Calculated properties

crystal	case	functional	theoretical direct band gap [eV]	measured
CsCl-type CsBr	+1.2% biaxial strain in the (110) plane	GLLB-SC	8.233	unstrained CsBr (Pm-3m): band gap = 7.3 eV